Simulation summary

## ferroelectric LiTaO₃ (R3c, rhombohedral)
DFT-PBE results
lattice parameter a: 5.191 angstrom
lattice constant c: 13.91 angstrom
mass density: 7.238 g/cm3
mean distance to the closest neighbouring atom: 1.956 angstrom
min. internuclear distance: 1.930 angstrom
expt.: a = 5.154, c = 13.784 Å (rhombohedral R3c), density = 7.454 g/cm³ (R3c)

## In2B2AsP3 (Pm), Ge substituting for In (next to 1 As and 3 P), 1 in 8
DFT-PBEsol results
lattice parameter a: 6.382 angstrom
unit-cell parameter b: 3.643 angstrom
lattice constant c: 6.608 angstrom
mean distance between the dopant and its 4 nearest neighbours: 2.337 angstrom
relative variation of the volume per atom: -1.631 %

## GeSi₂N₄ (Cc, monoclinic), C-for-N substitution (site 2 of 4), 6.25% C substitution
DFT-PBE results
lattice parameter a: 6.597 angstrom
unit-cell parameter b: 9.480 angstrom
lattice constant c: 5.686 angstrom
mean distance between the dopant and its 3 nearest neighbours: 1.859 angstrom
relative variation of the volume per atom: 1.129 %

## Cd₃ZnSe₃Te (P3m1, trigonal), Bi-for-Te substitution, site fraction 1/4
DFT-PBEsol results
lattice parameter a: 4.288 angstrom
lattice constant c: 14.21 angstrom
mean distance between the dopant and its 4 nearest neighbours: 2.716 angstrom
relative variation of the volume per atom: 0.388 %

## Ga₃Al₄As₄Sb₃ (Cm, monoclinic)
DFT-PBEsol results
lattice parameter a: 7.186 angstrom
unit-cell parameter b: 4.149 angstrom
lattice constant c: 23.88 angstrom

## zinc-blende GaSb (F4̄3m, cubic), Zn-for-Ga substitution, site fraction 1/16
DFT-r2SCAN results
lattice parameter a: 6.122 angstrom
mean distance between the dopant and its 4 nearest neighbours: 2.616 angstrom
relative variation of the volume per atom: -0.386 %

## InSbSe3 (C2/m)
r2SCAN+D3(BJ) results
lattice parameter a: 19.18 angstrom
unit-cell parameter b: 3.970 angstrom
lattice constant c: 6.906 angstrom
mass density: 6.025 g/cm3
mean distance to the closest neighbouring atom: 2.752 angstrom
conventional unit-cell parameter β: 96.83 deg
expt.: InSbSe3 (α, orthorhombic): density = 6.07 g/cm³

## hexagonal LaCl₃, Br-for-Cl substitution, site fraction 1/18
DFT-PBE results
lattice parameter a: 7.606 angstrom
lattice constant c: 4.380 angstrom
mean distance between the dopant and its 11 nearest neighbours: 3.389 angstrom
relative variation of the volume per atom: 0.990 %

## AlGa₃Sb₄ (P4̄3m, cubic)
DFT-PBE results
lattice parameter a: 6.211 angstrom
mass density: 5.013 g/cm3
mean distance to the closest neighbouring atom: 2.689 angstrom
mean interatomic distance between aluminum and its 4 nearest neighbouring atoms: 2.689 angstrom

## SiO2, (100) film, about 13 Å thick
DFT-PBE results
lattice parameter a: 2.693 angstrom
unit-cell parameter b: 4.234 angstrom
mean distance to the closest neighbouring atom: 1.753 angstrom
z_max − z_min of the atomic positions: 12.36 angstrom

## Cd₆SeTe₅ (Cm, monoclinic)
DFT-PBEsol results
lattice parameter a: 23.54 angstrom
unit-cell parameter b: 4.548 angstrom
lattice constant c: 7.438 angstrom
mass density: 5.802 g/cm3
mean distance to the closest neighbouring atom: 2.754 angstrom
conventional unit-cell parameter β: 90.03 deg

## ZrTe₂, 2D sheet
DFT-PBEsol results
lattice parameter a: 3.916 angstrom
mean distance to the closest neighbouring atom: 2.881 angstrom
z_max − z_min of the atomic positions: 3.571 angstrom
mean interatomic distance between tellurium and its 3 nearest neighbouring atoms: 2.881 angstrom